- titanium nitride (space group No. 225), I bound to the Ti vacancy, I next to 6 N and 4 Ti: r2SCAN+rVV10 on rescaled r2SCAN geometries (remark: not checked against measurements; the small cell strains the interstitial, raising its energy) binding energy of interstitial I to the vacancy (positive if they attract, without zero-point energy) 5.04 eV, binding energy of interstitial I to the vacancy (positive if they attract, with zero-point energy from r2SCAN) 5.05 eV